According to r2SCAN+D3(BJ), Ta2PtS4Se2 (No. 12) has a mean density of states in a window of roughly ±0.4 eV centred on EF of 0.138 states/eV per atom, an isotropic shear modulus μ (Hill approximation) of 26.35 GPa, an E_Hill of 66.64 GPa and a Hill-averaged Poisson ratio of 0.264.

According to r²SCAN, Zn_Cd in SnCdAsSb (No. 160) (1 of 7 replaced) has a mean density of states in a window of roughly ±0.4 eV centred on EF of 0.073 states/eV per atom.

According to LAK, LaPdP (P63/mmc) (remark: doubtful) has a mean density of states in a window of roughly ±0.4 eV centred on EF of 0.342 states/eV per atom.

At the r²SCAN level, Ru4Ti5MgZr2 (No. 139) (middle impurity pair) shows a mean density of states in a window of roughly ±0.4 eV centred on EF of 0.669 states/eV per atom and a defect pairing energy (negative when pairing is favourable) of -0.026 eV.

At the r²SCAN level, Hf15B3C2N10 (Cm) (far pair) shows a mean density of states in a window of roughly ±0.4 eV centred on EF of 0.209 states/eV per atom and a defect pairing energy (negative when pairing is favourable) of 0.028 eV.

At the DFT-LDA level, Fe3Al2Ge (P63/mmc) shows a mean density of states in a window of roughly ±0.4 eV centred on EF of 0.649 states/eV per atom, a spin polarization near the Fermi level of -46.44 % and a max. atomic spin moment ms of 1.685 Bohr magnetons.

According to HSE, a neutral Ba-on-Si antisite in trigonal BaSi2 (P-3m1) (54-atom cell) has a mean density of states in a window of roughly ±0.4 eV centred on EF of 0.264 states/eV per atom.

At the r²SCAN level, neutral V_Ag in Ag2K3F7 (No. 68) (supercell size: 24 atoms) shows a mean density of states in a window of roughly ±0.4 eV centred on EF of 0.350 states/eV per atom.

At the HISS level, neutral V_Si (site 3 of 5) in SnSi5C2Ge4 (No. 1) (supercell size: 24 atoms) shows a mean density of states in a window of roughly ±0.4 eV centred on EF of 0.106 states/eV per atom.

At the OFR2 level, In_Sn (next to 3 Pd and 3 Rh) in Sn2PdRh3La2 (No. 156) (1 of 8 replaced) shows a mean density of states in a window of roughly ±0.4 eV centred on EF of 0.597 states/eV per atom.

According to HSE, neutral V_O in RuYPO (No. 129) (supercell size: 32 atoms) has a mean density of states in a window of roughly ±0.4 eV centred on EF of 0.174 states/eV per atom.

According to vdW-DF-C09, a neutral Ir vacancy (site 1 of 2) in ZrTaIr6 (P4/mmm) (32-atom cell) has a mean density of states in a window of roughly ±0.4 eV centred on EF of 0.649 states/eV per atom.